Calculated properties

ilmenite-type LiNbO3 (No. 148), neutral niobium vacancy, under niobium-rich conditions by r²SCAN → E_form 13.0 eV